Simulation summary

Within HSE06 ΔSCF on r2SCAN+rVV10 geometries, a C atom (in C7H13N2Zr; bonded to 3 H and N; one of 2 alike) of the adsorbed product of the step O-Zr(C5H5)(NMe2)2* + NH3 → O-Zr(C5H5)(NH2)(NMe2)* + HNMe2 (earlier: ZrCp(NMe2)3 binds at O-H and loses NMe2 as HNMe2) on α-cristobalite SiO2(101) with 4.9 single silanols per nm² (coverage 0.61 per nm²) (remark: not checked against measurements; the product may have lower forms) is found to have a core-level C 1s binding-energy shift (relative to C bonded to 3 H and N in gaseous ZrCp(NMe2)3) of 0.42 eV.

Within RPBE ΔSCF on r2SCAN+rVV10 geometries, a C atom (in C2F3O2; bonded to 2 O and C) of reacted CF3COOH (split into C2F3O2 (on Mo) and H (on Mo)) on half-monolayer (2×1) phase of O in triply coordinated sites on Mo(110) (coverage 0.89 per nm²) (remark: not checked against measurements; other products may be lower) is found to have a core-level C 1s binding-energy shift (relative to C bonded to 2 O and C in gaseous CF3COOH, after adding the adsorbate-free surface's work function) of -3.89 eV.

Within HSE06 ΔSCF on r2SCAN+rVV10 geometries, a C atom (bonded to 3 H and C; one of 3 alike) of intact adsorbed tBuNH2 on amorphous Al2O3 with 7.2 OH groups/nm² (coverage 0.90 per nm²) (remark: not checked against measurements; one small patch, and a learned potential made the glass; the surface is metastable, as it has a lower form) is found to have a core-level C 1s binding-energy shift (relative to C bonded to 3 H and C in gaseous tBuNH2) of 0.28 eV.

Within r2SCAN ΔSCF on r2SCAN+rVV10 geometries, a C atom (bonded to 2 F, and to 2 Si of the surface) of intact adsorbed CF2 on bare Si(100) p(2×2) surface with tilted dimers (coverage 0.85 per nm²) (remark: not checked against measurements) is found to have a core-level C 1s binding-energy shift (relative to C bonded to 2 F in gaseous CF2) of -5.79 eV, an initial-state part of the C 1s shift (relative to C bonded to 2 F in gaseous CF2) of -0.72 eV and a final-state (screening) part of the C 1s shift (relative to C bonded to 2 F in gaseous CF2) of -5.07 eV.

A C atom (bonded to O and Ru, and to 3 Ru of the surface; one of 2 alike) of intact adsorbed RuCpEt(CO)2 on bare Ru(0001) surface (coverage 0.99 per nm²) was studied in r2SCAN ΔSCF on r2SCAN+rVV10 geometries (remark: not checked against measurements; at best metastable, as a reacted form is lower), where its core-level C 1s binding-energy shift (relative to C bonded to O and Ru in gaseous RuCpEt(CO)2, after adding the adsorbate-free surface's work function) equals -2.32 eV, its initial-state part of the C 1s shift (relative to C bonded to O and Ru in gaseous RuCpEt(CO)2, after adding the adsorbate-free surface's work function) equals 0.91 eV and its final-state (screening) part of the C 1s shift (relative to C bonded to O and Ru in gaseous RuCpEt(CO)2, after adding the adsorbate-free surface's work function) equals -3.23 eV.

Within r2SCAN ΔSCF on r2SCAN+rVV10 geometries, a C atom (bonded to H, C and N; 1.1 Å below the adsorbate-free surface's top heavy atom) of intact adsorbed imidazole on amorphous HfO2 with 6.7 OH groups/nm² (coverage 0.84 per nm²) (remark: not checked against measurements; one small patch, and a learned potential made the glass) is found to have a core-level C 1s binding-energy shift (relative to C bonded to H, C and N in gaseous imidazole, 1.37 and 1.37 Å from its heavy neighbours) of -0.69 eV, an initial-state part of the C 1s shift (relative to C bonded to H, C and N in gaseous imidazole, 1.37 and 1.37 Å from its heavy neighbours) of 0.68 eV and a final-state (screening) part of the C 1s shift (relative to C bonded to H, C and N in gaseous imidazole, 1.37 and 1.37 Å from its heavy neighbours) of -1.37 eV.

A C atom (bonded to 3 H and C; C-C 1.53 Å) of intact adsorbed Ru(EtCp)2 on bare Ir(111) surface (coverage 0.98 per nm²) was studied in PBEsol ΔSCF on r2SCAN+rVV10 geometries (remark: not checked against measurements; partly dissociated, with a bond stretched by over 18%; at best metastable, as a reacted form is lower; the hole is probably overscreened in this small cell; a charge-transfer final state, so the main line may lie higher), where its core-level C 1s binding-energy shift (relative to C bonded to 3 H and C in gaseous Ru(EtCp)2, after adding the adsorbate-free surface's work function) equals 1.03 eV.

A C atom (in CH3Ga; bonded to 3 H and Ga) of reacted GaMe3 (split into CH3Ga (on W) and 2 × CH3 (on W)) on bare W(110) (coverage 0.88 per nm²) was studied in r2SCAN ΔSCF on r2SCAN+rVV10 geometries (remark: not checked against measurements; other products may be lower), where its core-level C 1s binding-energy shift (relative to C bonded to 3 H and Ga in gaseous GaMe3, after adding the adsorbate-free surface's work function) equals -1.08 eV, its initial-state part of the C 1s shift (relative to C bonded to 3 H and Ga in gaseous GaMe3, after adding the adsorbate-free surface's work function) equals 1.14 eV and its final-state (screening) part of the C 1s shift (relative to C bonded to 3 H and Ga in gaseous GaMe3, after adding the adsorbate-free surface's work function) equals -2.22 eV.

Within r2SCAN ΔSCF, C on Si's site in 4H-SiC (P63mc) (4H polytype, charge 0, on the Si site with 4 C at 1.88 to 1.89 Å, atom: C with 4 C at 1.67 to 1.68 Å, part of the defect) (remark: such values missed their lab check) is found to have a core-level C 1s binding-energy shift (relative to the mean over C's sites in the perfect crystal) of 3.40 eV, an initial-state part of the C 1s shift (relative to the mean over C's sites in the perfect crystal) of 3.60 eV and a final-state (screening) part of the C 1s shift (relative to the mean over C's sites in the perfect crystal) of -0.20 eV.

Within r2SCAN ΔSCF on HSE06 geometries, a C atom (bonded to 4 Si at 1.88 to 2.02 Å; 2.0 Å from the defect's centre; 1.2 Å into the 4H-SiC from the interface at the Si face (0001) of 4H-SiC) at a Si dangling bond (backed by three C) (charge -1; 0.4 Å into the 4H-SiC from the interface at the Si face (0001) of 4H-SiC) in a stack of model 3 of the polar SiO2/4H-SiC interfaces (remark: atoms' shifts narrowly missed their lab check; one small model of the interface) is found to have a core-level C 1s binding-energy shift (relative to the mean line inside the 4H-SiC without the defect) of -0.56 eV.